Simulation summary

Ag3La2 (No. 63); r2SCAN; net moment: 0.0 μB/atom
CuPtZr2 (No. 38); r2SCAN; net moment: 0.0 μB/atom
BaGeIrO6 (No. 149); r2SCAN; net moment: 0.0 μB/atom
Al2Ca6Sn (No. 71); r2SCAN; net moment: 0.0 μB/atom
F8Na3Np (No. 139); r2SCAN; net moment: 0.2 μB/atom
KH2F4 (P-1); r2SCAN+rVV10; net moment: 0.0 μB/atom
Sr3AlGe2 (Pnma); r2SCAN; net moment: 0.0 μB/atom
AgLa7Mn8O23 (No. 6); r2SCAN+U; net moment: 0.8 μB/atom
L12 TaRh3 (Pm-3m); r2SCAN0; net moment: 0.0 μB/atom
NiPY2 (No. 11); r2SCAN; net moment: 0.0 μB/atom
Mn2Ti Laves phase; PBE; net moment: 0.0 μB/atom
ordered Ba0.75Sr0.25 (No. 63); r2SCAN; net moment: 0.0 μB/atom